DFT results

r2SCAN meta-GGA run on Ca₃PdNi(010) surface (P2₁/m, #11), film thickness 8.3 Å finished: mean NN distance = 2.740 Å, z_max − z_min of the slab's atomic positions = 7.201 Å, shortest nearest-neighbor distance = 2.197 Å
r²SCAN+SOC run on CaZrIr2 (P4/mmm), (110) surface, 4.5 Å film finished: γ_surf = 1.45 J m⁻²
MACE-MPA-0 (machine-learned potential) run on Sr₂IrPt₃Al₄ (C222, #21), Fe_Pt center (4-fold site), substitution level 1/9 finished: substitutional energy = 2.39 eV
DFT (PBEsol) run on manganese gallate (MnGa₂O₄) (C2/m, #12), (110) surface, film thickness 11.5 Å (remark: not the ground state) finished: magnetization M = 0.71 Bohr magnetons per atom